First-principles data

| formula | space group | theory | remark | bulk modulus B [GPa] |
|---|---|---|---|---|
| tetragonal Sc5Pd4Au | P4/mmm, no. 123 | PET-OMat-S (machine-learned potential) | - | 108 |
| orthorhombic MnFe2Co3 | Cmmm, no. 65 | MEAM (force field) | - | 195 |
| trigonal Zn6Se5Te | P31m, no. 157 | Stillinger-Weber (force field) | - | 69 |
| cubic Mo3Sb | Pm-3n, no. 223 | r²SCAN | - | 236 |
| tetragonal CaPdAuGa2 | P4/nmm, no. 129 | PET-OMat-S (machine-learned potential) | - | 72 |
| Ba6Zn2HgIn3 | Immm | MACE-MPA-0 (machine-learned potential) | - | 26 |
| hexagonal Ta3Te4 | P63/m, no. 176 | GGA-PBEsol | - | 73 |
| Hf3ZrPd4Ge4 | Cm | PET-OMAD-S (machine-learned potential) | - | 142 |
| trigonal KLiPdCl6 | P312, no. 149 | DFT-LDA | - | 23 |
| cubic VMo | Pm-3m, no. 221 | GGA-PBEsol | - | 244 |
| orthorhombic Hf3Ti2In | Cmmm, no. 65 | PET-OMAD-S (machine-learned potential) | - | 98 |
| tetragonal In2ScAg2Pd | I4/mmm, no. 139 | MACE-MPA-0 (machine-learned potential) | doubtful: it relaxed to a cell whose proportions differ from the given one's by over 8% | 66 |
| Al2AsSb | P3m1 | GGA-PBEsol | - | 61 |
| tetragonal ScTa4Fe5 | P4/mmm, no. 123 | GGA-PBEsol | - | 207 |
| CrPd4 | I4/m | r²SCAN | not the ground state | 169 |
| tetragonal Co8Fe4Si3Ge | P4/mmm, no. 123 | PET-OMat-S (machine-learned potential) | doubtful: it relaxed to a cell whose proportions differ from the given one's by over 8% | 185 |